DFT results

Calculations on an ordered monolayer of the phosphonic acid C12H27O3P (R-PO(OH)2 → RPO3H* + H*, R = dodecyl, H* on a surface anion) on bare tetragonal SrTiO3(001), TiO2-ended (4.95 × 10¹⁴ molecules/cm², 3 per cell) with rev-vdW-DF2 (remark: not checked against measurements; a proton has passed between the heads, so the equation gives their average form) yield a reaction energy per molecule (from the uncoated surface and the gas, negative if favourable) of -3.39 eV and a reaction energy per area (from the uncoated surface and the gas, negative if favourable) of -16.8 eV/nm².
With rev-vdW-DF2, we obtain for an ordered monolayer of the alkyne C12H5F17 (R-C≡CH → RCC* + ½ H2, R = 1H,1H,2H,2H-perfluorodecyl) on bare Cu(100) (2.25 molecules per nm², 1 per cell) (remark: this kind of calculation missed its lab check) a monolayer thickness (from the uncoated surface's top atom to the molecules', not counting H) of 9.8 Å.
With r2SCAN with HSE06 band edges, we obtain for a Ba dopant on a B site in Al₇BN₈ (Cm) (alloy with ordered site occupancies, growth conditions best suited to forming the defect, μ_Ba − μ_Ba(elemental) = -1.12 eV, μ_B − μ_B(elemental) = -1.72 eV) (remark: the host itself is unstable; the chemical potentials are unsure; the defect may not keep this charge in a larger cell; an unsure finite-size correction; not checked against measurements) a formation energy with Fermi level at valence band top (charge +3) of 2.25 eV.
With harmonic transition-state theory on r2SCAN+rVV10//rev-vdW-DF2, we obtain for *MoCl₅ → *MoCl₄ + *Cl on Mo(321) predosed with chlorine to 7.2 atoms nm⁻² (cell cross-section 1.11 nm^2) (remark: the same calculation in rev-vdW-DF2 missed its lab check on clean surfaces' barriers; the layer rearranges into a higher form than its reference, and a lower one may exist; the barrier may be too high, as the path starts above the reactants' lowest state; no saddle was found on the path) a log10 of the forward rate constant in s⁻¹ (200 °C) of 10.4, a log10 of the forward rate constant in s⁻¹ (300 °C) of 10.9 and a log10 of the forward rate constant in s⁻¹ (400 °C) of 11.3.
Calculations on Fe on Mg's site in MgZnO2 (Pmc21) (an ordered alloy) with r2SCAN with HSE06 band edges (remark: this method missed its lab check on levels) yield a zero phonon line (hole capture at charge 0) of 3.30 eV, a relaxation energy (hole capture at charge 0) of 0.91 eV, a mean phonon energy (hole capture at charge 0) of 65 meV, a lower bound on the Huang Rhys factor (hole capture at charge 0) of 14.0, a classical barrier to nonradiative capture (hole capture at charge 0) of 1.56 eV and an emission width at 300 K (hole capture at charge 0) of 0.62 eV.
With HSE06 on r2SCAN geometries, we obtain for a Zn atom (neighbours O at 1.97, 2.00 and 2.06 Å; H at 1.63 Å; nearest metal Zn at 2.89 Å; 1.63 Å from the defect) at an O vacancy with one H 3.4 Å away (charge -1; as H on metal; the missing O was bonded to 4 Zn; the metals nearest to the vacant site are In at 1.8 Å, Zn at 1.9 Å, Zn at 1.9 Å, Zn at 2.7 Å and Zn at 3.1 Å) in a-InZnO (In:Zn = 1:3) (remark: such values missed their lab check; a learned potential made the glass; it may ionize in a larger cell; metals trap two of the electrons, and in HSE06 such forms are almost never as stable as charge +1; the sign means little, as η is near 1) a quadrupole coupling C_Q of ⁶⁷Zn of -18.3 MHz and a field-gradient asymmetry η of 0.94.
With DD-r2SCAN, we obtain for the Ga vacancy complexed with a Mg dopant on a Ga site in β-Ga₂O₃ (C2/m) (at Ga sites with 4 O neighbors (average 1.84 Å) and 4 O neighbors (average 1.84 Å), spin moment 1 μB in the +1 charge state and 2 μB in the 0 charge state, with the 0 charge state in a metastable structure) (remark: the same atoms are lower as another defect; one charge is never the lowest (negative U); the pair isn't bound at some charges; the host also self-traps holes; such values missed their lab check) a vertical emission energy if radiative (hole capture at charge 0) of 0.43 eV.
With B2GP-PLYP-D3(BJ)//ωB97X-D3(BJ), we obtain for the gas-phase dissociation AsH2(hmds) → AsH2 + hmds (hmds: bis(trimethylsilyl)amido) (remark: not checked against measurements) a bond dissociation energy at 0 K of 3.00 eV.
Calculations on an In atom (bonded to 5 O; 3.33 Å from the defect) at an O vacancy holding one H (charge -1; as H on metal; the missing O was bonded to 2 In and 2 Ga; nearest metals Ga at 1.8 Å, In at 2.4 Å, Ga at 2.5 Å, In at 3.1 Å and In at 3.3 Å) in amorphous In-Ga-Zn oxide (In:Ga:Zn = 2:3:1) with DFT-r2SCAN (remark: not checked against measurements; a learned potential made the glass; it may ionize in a larger cell; metals trap two of the electrons, and in HSE06 such forms are almost never as stable as charge +1; without the cell's charged background, about 0.2 eV higher per unit of positive charge; with the core hole its sign may differ) yield an initial-state In 1s binding-energy shift (relative to its element's mean in the defect-free film) of -0.03 eV and an initial-state In 1s binding-energy shift (relative to the same atom without the defect) of 0.30 eV.
With ωB97X-D3(BJ), we obtain for the transition state for the gas-phase ligand-exchange reaction SiF₂(CH₃)₂ + Al(CH₃)₃ → SiF(CH₃)₃ + Al(CH₃)₂F (S = 0 pathway) a Si-F distance (breaking bond) of 1.79 Å, a Si-F Mayer bond order (breaking bond) of 0.62, a Al-C distance (breaking bond) of 2.04 Å, a Al-C Mayer bond order (breaking bond) of 0.75, a Si-C distance (forming bond) of 2.45 Å and a Si-C Mayer bond order (forming bond) of 0.41.
Calculations on an O atom (bonded to 3 Ga and 1 Zn; 3.70 Å from the defect) at interstitial H (charge -1; as H on metal; nearest metals Ga at 1.5 Å, Ga at 2.4 Å, Ga at 2.6 Å, Ga at 3.0 Å and Ga at 3.1 Å) in a-GaZnO (Ga:Zn = 5:1) with LAK on r2SCAN geometries (remark: such values missed their lab check; a learned potential made the glass; usually not the lowest form at this charge) yield a quadrupole coupling C_Q of ¹⁷O of 3.30 MHz.
Calculations on the (101) face of titanium oxide TiO₂ (P4₂/mnm) (rutile-type structure, 17.4 Å slab, cut between atomic planes 0.97 Å apart, with O outermost on both sides, reconstructed in a cell of 5.46 × 9.19 Å) with DFT-r2SCAN (remark: may depend on the slab's thickness; may be a surface state) yield a depth of the highest filled level below the vacuum level of 8.07 eV.
Calculations on the band of the Si-O stretch of O bonded to Si and two Zr (mixed with the skeletal bend at Si bonded to three C and O; one mode per cell) at the reacting site after the step O-H* + SiMe3(NMe2) → O-SiMe3* + HNMe2 on hydroxylated m-ZrO₂(001) with 7.5 bridging OH/nm² (supercell cross-section 1.1 nm²) with rev-vdW-DF2 (remark: such values missed their lab check in r2SCAN+rVV10; the product may have lower forms) yield a harmonic wavenumber of 858 cm-1.
Calculations on the 12 O atoms (those within 4 Å of the defect) at an O vacancy (charge +2; the missing O was bonded to 3 In and 1 Ga; nearest metals In at 2.1 Å, Ga at 2.2 Å, In at 2.3 Å, In at 2.6 Å and Ga at 3.4 Å) in a-InGaO (In:Ga = 1:1) with DFT-r2SCAN (remark: not checked against measurements; a learned potential made the glass; without the cell's charged background, about 0.2 eV higher per unit of positive charge) yield a mean initial-state O 1s binding-energy shift (relative to the same atoms without the defect) of 0.36 eV.
With transition-state theory on r2SCAN+rVV10, we obtain for the reaction Ge-Se + H2O → Ge-OH + H-Se of one molecule with one Ge-Se bond in amorphous-phase GeSe (site selected for a low-lying product state, Ge–Se distance 2.4 Å, first shell of 4 Se for the attacked Ge and 2 Ge for the leaving Se, Ge–Se–Ge = 94°) (remark: not checked against measurements; a learned potential made the glass; may be several orders of magnitude too high; a higher saddle may lie on the way; no tunnelling or back reaction) a log10 of the rate constant in s⁻¹ (once the molecule is beside the bond, 25 °C) of -2.9 and a log10 of the rate per bond in s⁻¹ (in equilibrium with the gas at 1 bar, 25 °C) of -8.7.
With optB86b-vdW on r2SCAN geometries, we obtain for Sb diffusing by the vacancy mechanism in tantalum nitride Ta₂N (P3̄1m) (Ta-site species + V_Ta pair, chemical-potential range cut off by elemental precipitation or spontaneous vacancies, stability against other compounds not imposed) (remark: the same calculation in r2SCAN missed its lab check; diffusion in real samples may be far faster) an activation energy of diffusion with equilibrium vacancies (Ta-rich) of 5.47 eV and an activation energy of diffusion with equilibrium vacancies (N-rich) of 3.93 eV.
Calculations on a surface Ti atom (bonded to 5 N, and to Cl of the adsorbate; level with the adsorbate-free surface's top heavy atom; one of 2 alike) beside intact adsorbed SOCl2 on clean TiN(100) slab (θ = 0.86 nm⁻²) with r2SCAN on r2SCAN+rVV10 geometries (remark: partly dissociated, with a bond stretched by over 18%; at best metastable, as a reacted form is lower) yield a Bader charge of Ti (ground state) of 1.89 e and a Bader charge of Ti (with the core hole, counting its charge) of 1.51 e.
With HISS, we obtain for the Ga vacancy complexed with an Al dopant on a Zn site in indium gallium zinc oxide InGaZnO₄ (P2/m) (ordered-cation model, N↑ − N↓ equivalent to 1 μB at q = -1 and 0 μB at q = -2) (remark: one charge is never the lowest (negative U); the same atoms are lower as another defect; this method missed its lab check) a transition level above valence band (-1/-2) of 1.99 eV and a transition level below conduction band (-1/-2) of 2.05 eV.
Calculations on the reaction Ni(CH2CHCH2)(Cp)* → Ni(CH2CHCH)(Cp)* + H* on Si-terminated NiSi2(111) precovered with 5.2 CH3 per nm² (cell cross-section 1.15 nm^2) with harmonic transition-state theory on RPBE//rev-vdW-DF2 (remark: may be too fast, as any rise to the separated fragments isn't counted; the reactant is unbound in this method, so this means little) yield a log10 of the forward rate constant in s⁻¹ (200 °C) of 3.7, a log10 of the forward rate constant in s⁻¹ (300 °C) of 5.5 and a log10 of the forward rate constant in s⁻¹ (400 °C) of 6.7.
Calculations on the reaction HBr(g) → Br(surface) + 1/2 H2(g) on CoSi₂(111) (Si/Co/Si trilayer termination) + 8.2 Br/nm² (adsorbed on the bare surface) (1.10 nm^2 surface supercell) with RPBE//r2SCAN+rVV10 (remark: not checked against measurements) yield a mean reaction energy (from zero up to this coverage) of -0.73 eV.
Calculations on Ti/β-Mo₂N(001) (single adatom, clean surface) with transition-state theory on rev-vdW-DF2 (remark: the same calculation in r2SCAN+rVV10 missed its lab check on barriers) yield a rate per path of hopping in the easiest direction (25 °C) of 4100 s⁻¹, a rate per path of hopping in the easiest direction (100 °C) of 270000 s⁻¹, a rate per path of hopping in the easiest direction (250 °C) of 3.1e+07 s⁻¹ and a rate per path of hopping in the easiest direction (400 °C) of 4.3e+08 s⁻¹.
With rev-vdW-DF2, we obtain for ZrF adsorbed on silicon-terminated ZrSi₂(021) (lattice axes c < a < b) (remark: this method missed its lab check) a formation energy (against Zr(s), HF(g) and H2(g)) of -2.79 eV.
Calculations on the reaction Al-O-H* + Zr(NMe2)4 → Al-O-Zr(NMe2)3* + HNMe2 (next cycle's ligand exchange; following O-H* + AlMe3 → O-AlMe2* + CH4 and then O-AlMe2* + H2O → O-AlMe(OH)* + CH4 and then O-AlMe(OH)* + H2O → O-Al(OH)2* + CH4; the grafted Al is bonded to one O and one OH of the surface) on (101) surface of α-cristobalite SiO₂ with 4.9 Q³ silanols per nm² (slab area 1.63 nm² per cell) with HSE06-D3(BJ)//r2SCAN+rVV10 with a ωB97M-V cluster correction (remark: not checked against measurements; includes a rearrangement of the surface; the starting surface has a lower form) yield an adsorption energy before reaction (negative if bound) of -2.38 eV.
Calculations on Pt_W in a-WSi₂ (arithmetic mean over sites) with RPBE on r2SCAN geometries (remark: not checked against measurements; a learned potential made the glass; sites were chosen for an easy hop of the host's atom) yield a binding energy to a neighbouring W vacancy (positive if they attract) of 0.42 eV, a barrier to hop into a neighbouring W vacancy of 1.30 eV and an activation energy of the vacancy hop relative to W's own (barrier difference less binding) of -1.36 eV.
With DFT-PBEsol, we obtain for Pca2₁ Hf₀.₅Zr₀.₅O₂ ((101) film with εxx = εyy = +3% in the film plane, one Hf₁₆Zr₁₆O₆₄ SQS supercell, homogeneous reversal via space group Pbcm, O atoms traversing the cation planes) (remark: not checked against measurements) a switching barrier of 195.5 meV per formula unit and a spontaneous polarization (half the charge switched along c) of 73.8 μC/cm².
With ωB97X-D3(BJ), we obtain for the gas-phase ligand exchange SiH2I2 + BBr3 → SiHBrI2 + BHBr2 a Si-H distance (reacting bond in the first reactant) of 1.48 Å, a Si-H Mayer bond order (reacting bond in the first reactant) of 0.94, a Hirshfeld charge on the Si in the first reactant of 0.24 e, a B-Br distance (reacting bond in the second reactant) of 1.89 Å, a B-Br Mayer bond order (reacting bond in the second reactant) of 1.38 and a Hirshfeld charge on the B in the second reactant of 0.09 e.
Calculations on La on Hf's site in HfZrO4 (Pc) (polar orthorhombic phase, Hf and Zr in alternate (001) planes, charge +1, spin 1, about C1 symmetry, nucleus: Zr with 7 O at 2.03 to 2.28 Å, 8.3 Å from the atom with the most spin) with DFT-HSE06 (remark: a lower, rearranged state exists; the defect's images may have set the spin's place) yield a quadrupole coupling eQVzz/h of ⁹¹Zr of 23.9 MHz, a field-gradient asymmetry η of 0.54, a net spin on the atom (in its Voronoi cell) of 0.008 electrons, a net s spin on the atom (in its PAW sphere) of 0.002 electrons, a net p spin on the atom (in its PAW sphere) of 0.003 electrons and a net d spin on the atom (in its PAW sphere) of 0.002 electrons.
Calculations on a vacant O site near the interface of SiO₂ on both polar faces of GaN (3.0 Å into the amorphous SiO2 from interface 1, the Ga face, (0001), of GaN against SiO2, total charge 0, reaction: among the atoms of Si-Si + HF, a step that breaks Ga-F, Si-Si and O-H and forms Ga-H, Si-F and Si-F) with HISS (remark: one path at one site in one model; a more direct path may be much lower; more than one step, with one saddle converged; not checked against measurements) yield an energy of the transition state relative to the neutral site alone and HF in the gas of 0.35 eV.
With HSE06 ΔSCF on r2SCAN+rVV10 geometries, we obtain for an O atom (bonded to Si and Ge of the surface) of reacted RuO4 (split into O2Ru (on Ge and Si), O (on Ge and Si) and O (on Si)) on Si₀.₅Ge₀.₅(100)-(2×1):Cl with one Cl per dimer atom (θ = 0.82 nm⁻²) (remark: not checked against measurements; one random arrangement of the alloy; other products may be lower) a core-level O 1s binding-energy shift (relative to O bonded to Ru in gaseous RuO4) of -2.83 eV.
With harmonic transition-state theory on RPBE//rev-vdW-DF2, we obtain for splitting of Al(CH₃)Cl₂* into AlCl₂* + CH₃* on the mixed aluminum/ruthenium-terminated RuAl(110) surface a log10 of the forward rate constant in s⁻¹ (200 °C) of 8.8, a log10 of the forward rate constant in s⁻¹ (300 °C) of 9.4, a log10 of the forward rate constant in s⁻¹ (400 °C) of 9.8, a log10 of the backward rate constant in s⁻¹ (300 °C, per site at unit coverages) of 10.4 and a log10 of the reaction probability per collision from the gas (300 °C) of 0.0.
With DFT-r2SCAN, we obtain for Ag diffusing by the vacancy mechanism in rhodium silicide RhSi (Pnma) (Rh-substitutional, in a pair with V_Rh, axes chosen so that c > a > b) (remark: this method missed its lab check; an upper bound) an activation energy of diffusion at a fixed vacancy concentration of 2.82 eV.
Calculations on the splitting of surface-bound HCOOH into surface-bound COOH and H on the ruthenium (0001) surface already carrying 1.3 cyclopentadienyl ligands per square nanometer (cell cross-section 1.59 nm^2) with RPBE//rev-vdW-DF2 (remark: any barrier to entering the layer is left out) yield an energy of the transition state relative to the gas-phase reactant of 0.49 eV.